Compound & Space group & System & Theory & Remark & Result \\
\hline
bare amorphous InGaZnO$_{4}$ substrate & - & N atom (in C10H30N5Ta; bonded to 2 C and Ta; one of 3 alike) of reacted Ta(NMe2)5 (split into C8H24N4Ta (on Ga and O) and C2H6N (on Ga)), coverage 0.86 per nm² & HSE06 ΔSCF on r²SCAN+rVV10 geometries & not checked against measurements; one small patch, and a learned potential made the glass; other products may be lower & N 1s core-level shift vs. N bonded to 2 C and Ta in gas-phase Ta(NMe2)5, averaged over 5 such atoms 0.99 eV \\
Cl-precovered (10.3 atoms/nm²), Si-terminated C54-TiSi$_{2}$(111) with adsorbed Ti(CH$_{3}$)Cl$_{3}$ & - & 1.36 nm² cell & optB88-vdW//rev-vdW-DF2 & the same calculation in rev-vdW-DF2 missed its lab check on clean surfaces; the surface itself rearranges; the layer rearranges into a lower form than its reference; it may split as it lands; the layer has a lower arrangement that the search missed; may include a further rebuilding of the surface & adsorption energy ΔE$_{ads}$ (exothermic negative) -0.58 eV \\
atomic Si adsorbed on stepped Rh(211) & - & 1.4 Si atoms/nm², most stable site & BEEF-vdW on rescaled rev-vdW-DF2 geometries & the same calculation in rev-vdW-DF2 missed its lab check on pure metals & ΔE$_{ads}$(Si) with respect to solid Si, exothermic negative -2.01 eV \\
amorphous multicomponent oxide with In, Ga and Zn cations in a mole ratio of 2:1:1 & - & O atom (bonded to 3 In and 1 Zn at 2.04 to 2.22 Å), defect-free, quenched sample 8 & LAK on r²SCAN geometries & such values missed their lab check; a learned potential made the glass & ¹⁷O quadrupolar coupling constant C_Q 1.89 MHz \\
amorphous GaZnO_x (Ga/Zn = 1/1) & - & O atom (bonded to 3 Ga; 3.82 Å from the defect) at interstitial H (charge +1; as a hydroxyl; nearest metals Zn at 2.2 Å, Ga at 2.3 Å, Zn at 2.4 Å, Zn at 2.6 Å and Ga at 2.6 Å) & HSE06 on r²SCAN geometries & such values missed their lab check; a learned potential made the glass & ¹⁷O quadrupolar coupling constant C_Q 6.06 MHz \\
gas-phase dissociative ionization e⁻ + SeMePh → SeMe + Ph⁺ + 2 e⁻ & - & - & B2GP-PLYP-D3(BJ)//ωB97X-D3(BJ) & not checked against measurements & thermodynamic threshold energy at 0 K 11.34 eV \\
gas-phase protolysis Mo((CH3)3CN)2(N(CH3)2)2 + H2O2 → Mo((CH3)3CN)2(N(CH3)2)(OOH) + HN(CH3)2 & - & - & transition-state theory with Eckart tunneling on PW6B95-D3(BJ)//ωB97X-D3(BJ) & the same calculation in ωB97M-V missed its lab check on rates; overstated, as the saddle lies below the reactants & log10 k at 100 °C (high-pressure limit, k in cm³ molecule⁻¹ s⁻¹) -16.5; log10 k at 200 °C (high-pressure limit, k in cm³ molecule⁻¹ s⁻¹) -16.4; log10 k at 300 °C (high-pressure limit, k in cm³ molecule⁻¹ s⁻¹) -16.3; log10 k at 400 °C (high-pressure limit, k in cm³ molecule⁻¹ s⁻¹) -16.2 \\
diamond-cubic germanium & Fd$\bar{3}$m & silicon-hydrogen pair ($\mathrm{Si_{Ge}}$–$\mathrm{H_{i}}$), in its lowest form at each charge & r2SCAN meta-GGA & - & relaxation volume (charge state -1, electron reservoir at the VBM) 0.4 Å³; relaxation volume ΔV$_{rel}$ of the -1 charge state, Fermi energy at the conduction band edge -7.0 Å³; sensitivity of the defect formation energy to biaxial tensile strain in the (001) plane, charge state -1, electron chemical potential at the VBM -3 meV/%; strain derivative of the defect formation energy for uniaxial stress along [110] (tensile strain positive), charge state -1, E$_{F}$ at the VBM, minimum over defect orientations -7 meV/%; max. dE_f/dε over orientations (uniaxial stress ∥ [110], tensile ε > 0, q = -1, E$_{F}$ = E$_{VBM}$) 5 meV/% \\